amorphous In-Ga-Zn-O (In:Ga:Zn = 2:1:2), O atom (of a hydroxyl; neighbours In at 2.12 Å (which has 6 O), In at 2.17 Å (5 O); H at 0.970 Å; 0.97 Å from the defect) at interstitial H (charge -1; as a hydroxyl; nearest metals In at 2.6 Å, In at 2.6 Å, Zn at 2.8 Å, In at 2.9 Å and Zn at 3.1 Å) / r2SCAN (remark: not checked against measurements; a learned potential made the glass; it may ionize in a larger cell; metals trap two of the electrons, and in HSE06 such forms are almost never as stable as charge +1; without the cell's charged background, about 0.2 eV higher per unit of positive charge; with the core hole its sign may differ) / initial-state O 1s core-level binding energy shift relative to the O average in the defect-free film 0.65 eV / initial-state O 1s core-level binding energy shift relative to the same atom in the defect-free structure 0.97 eV
amorphous In-Ga-Zn oxide (In:Ga:Zn = 4:2:3), O atom (bonded to 1 Ga and 2 Zn; 2.78 Å from the defect) at an O vacancy holding one H (charge -1; as H on metal; the missing O was bonded to 2 In and 2 Zn; nearest metals In at 1.7 Å, In at 2.1 Å, Zn at 2.3 Å, Zn at 2.3 Å and In at 3.2 Å) / r2SCAN (remark: not checked against measurements; a learned potential made the glass; metals trap two of the electrons, and in HSE06 such forms are almost never as stable as charge +1; without the cell's charged background, about 0.2 eV higher per unit of positive charge; with the core hole its sign may differ) / initial-state O 1s core-level binding energy shift relative to the O average in the defect-free film -0.54 eV / initial-state O 1s core-level binding energy shift relative to the same atom in the defect-free structure -0.15 eV
amorphous Ga-Zn oxide (Ga:Zn = 2:1), O atom (bonded to 2 Ga and 1 Zn; 2.94 Å from the defect) at an O vacancy (charge 0; the missing O was bonded to 2 Ga and 1 Zn; nearest metals Ga at 1.5 Å, Ga at 1.6 Å, Zn at 2.4 Å, Zn at 3.1 Å and Ga at 3.2 Å) / r2SCAN (remark: not checked against measurements; a learned potential made the glass; with the core hole its sign may differ) / initial-state O 1s core-level binding energy shift relative to the O average in the defect-free film -0.11 eV / initial-state O 1s core-level binding energy shift relative to the same atom in the defect-free structure 0.12 eV
amorphous indium-gallium oxide (1:1 In:Ga), O atom (bonded to 2 In and 2 Ga; to 1 In and 2 Ga without the defect; 4.00 Å from the defect) at interstitial H (charge +1; as a hydroxyl; nearest metals Ga at 2.5 Å, In at 2.7 Å, In at 2.7 Å, Ga at 2.8 Å and In at 3.1 Å) / r2SCAN (remark: not checked against measurements; a learned potential made the glass; without the cell's charged background, about 0.2 eV higher per unit of positive charge; with the core hole its sign may differ) / initial-state O 1s core-level binding energy shift relative to the O average in the defect-free film 0.29 eV / initial-state O 1s core-level binding energy shift relative to the same atom in the defect-free structure 0.01 eV
amorphous gallium-zinc oxide (5:1 Ga:Zn), O atom (bonded to 2 Ga and 1 Zn; 3.14 Å from the defect) at interstitial H (charge +1; as a hydroxyl; nearest metals Ga at 2.4 Å, Ga at 2.4 Å, Ga at 2.8 Å, Zn at 2.9 Å and Ga at 3.0 Å) / r2SCAN (remark: not checked against measurements; a learned potential made the glass; without the cell's charged background, about 0.2 eV higher per unit of positive charge; with the core hole its sign may differ) / initial-state O 1s core-level binding energy shift relative to the O average in the defect-free film 0.15 eV / initial-state O 1s core-level binding energy shift relative to the same atom in the defect-free structure 0.08 eV
amorphous gallium-zinc oxide (1:1 Ga:Zn), O atom (bonded to 1 Ga and 2 Zn; 2.54 Å from the defect) at interstitial H (charge -1; as H on metal; nearest metals Zn at 1.7 Å, Zn at 1.8 Å, Zn at 2.3 Å, Zn at 2.4 Å and Zn at 2.7 Å) / r2SCAN (remark: not checked against measurements; a learned potential made the glass; usually not the lowest form at this charge; includes a lasting rearrangement of the glass; without the cell's charged background, about 0.2 eV higher per unit of positive charge; with the core hole its sign may differ) / initial-state O 1s core-level binding energy shift relative to the O average in the defect-free film -0.76 eV / initial-state O 1s core-level binding energy shift relative to the same atom in the defect-free structure -0.38 eV
amorphous In-Zn oxide (In:Zn = 1:2), O atom (bonded to 1 In and 3 Zn; 2.88 Å from the defect) at an O vacancy (charge +2; the missing O was bonded to 4 Zn; nearest metals Zn at 2.0 Å, Zn at 2.1 Å, Zn at 2.3 Å, Zn at 2.5 Å and Zn at 3.5 Å) / r2SCAN (remark: not checked against measurements; a learned potential made the glass; includes a lasting rearrangement of the glass; without the cell's charged background, about 0.2 eV higher per unit of positive charge; with the core hole its sign may differ) / initial-state O 1s core-level binding energy shift relative to the O average in the defect-free film -0.24 eV / initial-state O 1s core-level binding energy shift relative to the same atom in the defect-free structure 0.08 eV
amorphous In-Ga-Zn-O (In:Ga:Zn = 1:4:1), O atom (bonded to 3 Ga; 2.56 Å from the defect) at an O vacancy holding one H (charge +1; as H on metal; the missing O was bonded to 2 Ga and 1 Zn; nearest metals Zn at 1.6 Å, Ga at 1.7 Å, Ga at 3.1 Å, Ga at 3.1 Å and Ga at 3.3 Å) / r2SCAN (remark: not checked against measurements; a learned potential made the glass; without the cell's charged background, about 0.2 eV higher per unit of positive charge; with the core hole its sign may differ) / initial-state O 1s core-level binding energy shift relative to the O average in the defect-free film 0.38 eV / initial-state O 1s core-level binding energy shift relative to the same atom in the defect-free structure -0.44 eV
amorphous indium-gallium oxide (2:1 In:Ga), O atom (bonded to 4 In; 3.99 Å from the defect) at interstitial H (charge -1; as H on metal; nearest metals In at 2.0 Å, In at 2.0 Å, Ga at 3.0 Å, Ga at 3.2 Å and In at 3.5 Å) / r2SCAN (remark: not checked against measurements; a learned potential made the glass; usually not the lowest form at this charge; includes a lasting rearrangement of the glass; without the cell's charged background, about 0.2 eV higher per unit of positive charge; with the core hole its sign may differ) / initial-state O 1s core-level binding energy shift relative to the O average in the defect-free film -0.29 eV / initial-state O 1s core-level binding energy shift relative to the same atom in the defect-free structure 0.01 eV
amorphous In-Ga-Zn oxide (In:Ga:Zn = 3:2:1), O atom (bonded to 1 In, 1 Ga and 2 Zn; 2.83 Å from the defect) at interstitial H (charge +1; as a hydroxyl; nearest metals Ga at 2.4 Å, Zn at 2.5 Å, Ga at 2.8 Å, Zn at 2.9 Å and Ga at 3.1 Å) / r2SCAN (remark: not checked against measurements; a learned potential made the glass; without the cell's charged background, about 0.2 eV higher per unit of positive charge; with the core hole its sign may differ) / initial-state O 1s core-level binding energy shift relative to the O average in the defect-free film 0.20 eV / initial-state O 1s core-level binding energy shift relative to the same atom in the defect-free structure -0.03 eV
non-crystalline Ga2O3, O atom (bonded to 3 Ga; 3.81 Å from the defect) at an O vacancy holding two H (charge +2; as one H on metal and a hydroxyl; the missing O was bonded to 3 Ga; nearest metals Ga at 1.8 Å, Ga at 1.9 Å, Ga at 2.3 Å, Ga at 3.0 Å and Ga at 3.7 Å) / r2SCAN (remark: not checked against measurements; a learned potential made the glass; without the cell's charged background, about 0.2 eV higher per unit of positive charge; with the core hole its sign may differ) / initial-state O 1s core-level binding energy shift relative to the O average in the defect-free film 0.46 eV / initial-state O 1s core-level binding energy shift relative to the same atom in the defect-free structure -0.07 eV
amorphous indium-gallium oxide (1:2 In:Ga), O atom (bonded to 3 Ga; 2.84 Å from the defect) at an O vacancy holding one H (charge +1; as H on metal; the missing O was bonded to 3 Ga; nearest metals Ga at 1.9 Å, Ga at 1.9 Å, Ga at 2.6 Å, In at 3.2 Å and Ga at 3.3 Å) / r2SCAN (remark: not checked against measurements; a learned potential made the glass; without the cell's charged background, about 0.2 eV higher per unit of positive charge; with the core hole its sign may differ) / initial-state O 1s core-level binding energy shift relative to the O average in the defect-free film 0.21 eV / initial-state O 1s core-level binding energy shift relative to the same atom in the defect-free structure -0.05 eV
amorphous Ga-Zn oxide (Ga:Zn = 1:2), O atom (bonded to 1 Ga and 3 Zn; 2.83 Å from the defect) at an O vacancy with one H 3.9 Å away (charge -1; as H on metal; the missing O was bonded to 1 Ga and 3 Zn; the metals nearest to the vacant site are Zn at 1.5 Å, Zn at 1.6 Å, Zn at 1.8 Å, Zn at 2.0 Å and Zn at 3.3 Å) / r2SCAN (remark: not checked against measurements; a learned potential made the glass; metals trap two of the electrons, and in HSE06 such forms are almost never as stable as charge +1; without the cell's charged background, about 0.2 eV higher per unit of positive charge; with the core hole its sign may differ) / initial-state O 1s core-level binding energy shift relative to the O average in the defect-free film 0.26 eV / initial-state O 1s core-level binding energy shift relative to the same atom in the defect-free structure 0.16 eV
amorphous In-Ga-Zn-O (In:Ga:Zn = 3:1:1), O atom (bonded to 1 In and 2 Ga; 2.43 Å from the defect) at an O vacancy (charge +2; the missing O was bonded to 1 In, 1 Ga and 1 Zn; nearest metals In at 2.1 Å, Ga at 2.1 Å, Zn at 2.4 Å, In at 3.2 Å and Ga at 3.3 Å) / r2SCAN (remark: not checked against measurements; a learned potential made the glass; without the cell's charged background, about 0.2 eV higher per unit of positive charge; with the core hole its sign may differ) / initial-state O 1s core-level binding energy shift relative to the O average in the defect-free film 0.56 eV / initial-state O 1s core-level binding energy shift relative to the same atom in the defect-free structure 0.20 eV
amorphous indium-gallium oxide (1:5 In:Ga), O atom (bonded to 3 In and 1 Ga; 3.71 Å from the defect) at an O vacancy with one H 2.8 Å away (charge -1; as H on metal; the missing O was bonded to 3 Ga; the metals nearest to the vacant site are Ga at 1.5 Å, Ga at 1.7 Å, Ga at 2.2 Å, Ga at 3.2 Å and Ga at 3.3 Å) / r2SCAN (remark: not checked against measurements; a learned potential made the glass; metals trap two of the electrons, and in HSE06 such forms are almost never as stable as charge +1; without the cell's charged background, about 0.2 eV higher per unit of positive charge; with the core hole its sign may differ) / initial-state O 1s core-level binding energy shift relative to the O average in the defect-free film 0.18 eV / initial-state O 1s core-level binding energy shift relative to the same atom in the defect-free structure -0.03 eV
amorphous In-Ga-Zn-O (In:Ga:Zn = 2:3:1), O atom (bonded to 3 Ga and 1 Zn; 3.26 Å from the defect) at an O vacancy (charge +2; the missing O was bonded to 1 In, 1 Ga and 1 Zn; nearest metals Zn at 1.7 Å, Ga at 1.9 Å, In at 2.3 Å, Ga at 3.5 Å and Ga at 3.8 Å) / r2SCAN (remark: not checked against measurements; a learned potential made the glass; without the cell's charged background, about 0.2 eV higher per unit of positive charge; with the core hole its sign may differ) / initial-state O 1s core-level binding energy shift relative to the O average in the defect-free film 0.43 eV / initial-state O 1s core-level binding energy shift relative to the same atom in the defect-free structure -0.26 eV
amorphous indium-zinc oxide (2:1 In:Zn), O atom (bonded to 3 In; 2.66 Å from the defect) at an O vacancy (charge +2; the missing O was bonded to 4 In and 1 Zn; nearest metals Zn at 2.3 Å, In at 2.4 Å, In at 2.4 Å, In at 2.5 Å and In at 2.8 Å) / r2SCAN (remark: not checked against measurements; a learned potential made the glass; includes a lasting rearrangement of the glass; without the cell's charged background, about 0.2 eV higher per unit of positive charge; with the core hole its sign may differ) / initial-state O 1s core-level binding energy shift relative to the O average in the defect-free film 0.34 eV / initial-state O 1s core-level binding energy shift relative to the same atom in the defect-free structure 0.17 eV
amorphous In-Zn oxide (In:Zn = 1:3), O atom (bonded to 1 In and 3 Zn; 3.46 Å from the defect) at an O vacancy (charge +2; the missing O was bonded to 4 Zn; nearest metals Zn at 1.5 Å, Zn at 1.9 Å, Zn at 2.8 Å, Zn at 2.9 Å and Zn at 3.0 Å) / r2SCAN (remark: not checked against measurements; a learned potential made the glass; includes a lasting rearrangement of the glass; without the cell's charged background, about 0.2 eV higher per unit of positive charge; with the core hole its sign may differ) / initial-state O 1s core-level binding energy shift relative to the O average in the defect-free film -0.06 eV / initial-state O 1s core-level binding energy shift relative to the same atom in the defect-free structure -0.06 eV
amorphous indium-zinc oxide (1:5 In:Zn), O atom (bonded to 1 In and 3 Zn; 2.60 Å from the defect) at an O vacancy holding two H (charge +2; as one H on metal and a hydroxyl; the missing O was bonded to 2 In and 2 Zn; nearest metals Zn at 1.8 Å, In at 2.4 Å, In at 2.4 Å, Zn at 2.8 Å and Zn at 3.6 Å) / r2SCAN (remark: not checked against measurements; a learned potential made the glass; without the cell's charged background, about 0.2 eV higher per unit of positive charge; with the core hole its sign may differ) / initial-state O 1s core-level binding energy shift relative to the O average in the defect-free film 0.06 eV / initial-state O 1s core-level binding energy shift relative to the same atom in the defect-free structure 0.23 eV
amorphous In-Ga-Zn-O (In:Ga:Zn = 5:1:3), O atom (bonded to 3 In and 1 Zn; to 2 In and 2 Zn without the defect; 3.73 Å from the defect) at an O vacancy (charge +2; the missing O was bonded to 1 In, 1 Ga and 1 Zn; nearest metals Ga at 1.8 Å, Zn at 2.1 Å, In at 2.4 Å, Zn at 3.3 Å and In at 3.4 Å) / r2SCAN (remark: not checked against measurements; a learned potential made the glass; without the cell's charged background, about 0.2 eV higher per unit of positive charge; with the core hole its sign may differ) / initial-state O 1s core-level binding energy shift relative to the O average in the defect-free film 0.07 eV / initial-state O 1s core-level binding energy shift relative to the same atom in the defect-free structure 0.33 eV
amorphous In-Ga-Zn-O (In:Ga:Zn = 4:1:1), O atom (bonded to 1 In, 1 Ga and 1 Zn; 3.35 Å from the defect) at an O vacancy holding one H (charge +1; as H on metal; the missing O was bonded to 2 In, 1 Ga and 1 Zn; nearest metals Ga at 1.9 Å, In at 2.3 Å, Zn at 2.5 Å, In at 2.7 Å and In at 3.9 Å) / r2SCAN (remark: not checked against measurements; a learned potential made the glass; without the cell's charged background, about 0.2 eV higher per unit of positive charge; with the core hole its sign may differ) / initial-state O 1s core-level binding energy shift relative to the O average in the defect-free film 0.13 eV / initial-state O 1s core-level binding energy shift relative to the same atom in the defect-free structure 0.03 eV
amorphous In-Ga-Zn-O (In:Ga:Zn = 1:3:2), O atom (bonded to 3 Ga; 3.07 Å from the defect) at an O vacancy (charge 0; the missing O was bonded to 3 Ga; nearest metals Ga at 1.6 Å, Ga at 2.5 Å, Zn at 2.6 Å, Ga at 2.6 Å and Ga at 3.3 Å) / r2SCAN (remark: not checked against measurements; a learned potential made the glass; with the core hole its sign may differ) / initial-state O 1s core-level binding energy shift relative to the O average in the defect-free film 0.53 eV / initial-state O 1s core-level binding energy shift relative to the same atom in the defect-free structure -0.20 eV
amorphous InGaZnO4 of low density (5.53 g/cm³), O atom (bonded to 1 In, 1 Ga and 1 Zn; to 2 In, 1 Ga and 1 Zn without the defect; 3.38 Å from the defect) at an O vacancy with one H 3.2 Å away (charge -1; as H on metal; the missing O was bonded to 3 In and 1 Ga; the metals nearest to the vacant site are Zn at 1.4 Å, In at 1.8 Å, In at 2.3 Å, Ga at 3.0 Å and Ga at 3.5 Å) / r2SCAN (remark: not checked against measurements; a learned potential made the glass; metals trap two of the electrons, and in HSE06 such forms are almost never as stable as charge +1; includes a lasting rearrangement of the glass; without the cell's charged background, about 0.2 eV higher per unit of positive charge; with the core hole its sign may differ) / initial-state O 1s core-level binding energy shift relative to the O average in the defect-free film 0.26 eV / initial-state O 1s core-level binding energy shift relative to the same atom in the defect-free structure -0.24 eV
amorphous In-Ga-Zn-O (In:Ga:Zn = 2:1:3), O atom (bonded to 2 In, 1 Ga and 1 Zn; 2.82 Å from the defect) at an O vacancy (charge 0; the missing O was bonded to 3 In; nearest metals In at 1.9 Å, In at 2.0 Å, In at 2.6 Å, Ga at 2.7 Å and Ga at 3.2 Å) / r2SCAN (remark: not checked against measurements; a learned potential made the glass; with the core hole its sign may differ) / initial-state O 1s core-level binding energy shift relative to the O average in the defect-free film -0.10 eV / initial-state O 1s core-level binding energy shift relative to the same atom in the defect-free structure 0.14 eV
amorphous gallium-zinc oxide (1:5 Ga:Zn), O atom (bonded to 1 Ga and 2 Zn; 3.15 Å from the defect) at an O vacancy holding one H (charge +1; as H on metal; the missing O was bonded to 4 Zn; nearest metals Zn at 1.6 Å, Zn at 2.0 Å, Zn at 2.1 Å, Zn at 2.9 Å and Zn at 3.5 Å) / r2SCAN (remark: not checked against measurements; a learned potential made the glass; without the cell's charged background, about 0.2 eV higher per unit of positive charge; with the core hole its sign may differ) / initial-state O 1s core-level binding energy shift relative to the O average in the defect-free film -0.14 eV / initial-state O 1s core-level binding energy shift relative to the same atom in the defect-free structure 0.14 eV
amorphous indium-gallium oxide (3:1 In:Ga), O atom (bonded to 2 In and 2 Ga; 3.43 Å from the defect) at an O vacancy with one H 3.2 Å away (charge -1; as H on metal; the missing O was bonded to 4 In; the metals nearest to the vacant site are In at 1.8 Å, In at 1.8 Å, In at 2.4 Å, In at 3.8 Å and In at 3.8 Å) / r2SCAN (remark: not checked against measurements; a learned potential made the glass; metals trap two of the electrons, and in HSE06 such forms are almost never as stable as charge +1; without the cell's charged background, about 0.2 eV higher per unit of positive charge; with the core hole its sign may differ) / initial-state O 1s core-level binding energy shift relative to the O average in the defect-free film 0.73 eV / initial-state O 1s core-level binding energy shift relative to the same atom in the defect-free structure -0.19 eV